DFT results

Crystal, System, Method, Remark, Result
"thermal ALD of CoSi on Co/Si-terminated CoSi(100) from CoCp(CO)2, then Si3H8", "doses: 10 Pa for 2 s then 100 Pa for 10 s, with 5 s purges", a mean-field microkinetic model on rev-vdW-DF2 (worse than guessing on published processes), "this model missed its lab check; growth from the precursor alone may be false; the model has no sink for the precursor's carbon, so any that stays limits growth; no growth of CoSi, with solid C favoured; that may be false, as this functional puts deposition too far uphill; not yet steady", net Co growth per cycle (300 °C) 0.011 atoms/nm²; net Si growth per cycle (300 °C) 0.021 atoms/nm²
thermal CoSi2 ALD on Si-terminated CoSi2(111) with Co(iPr2DAD)2 as the cobalt source and Si2H6 as the subsequent co-reactant, "doses: 10 Pa for 2 s then 100 Pa for 10 s, with 5 s purges, iPr-dad: 1,4-diisopropyl-1,4-diazabutadiene", a mean-field microkinetic model on r2SCAN+rVV10//rev-vdW-DF2 (worse than guessing on published processes), "this model missed its lab check; growth from the precursor alone may be false; the model has no sink for the precursor's carbon, so any that stays limits growth; no growth of CoSi2, with solid SiC favoured; that may be false, as this functional puts deposition too far uphill", net Co growth per cycle (100 °C) 0.00 atoms/nm²; net Si growth per cycle (100 °C) 0.00 atoms/nm²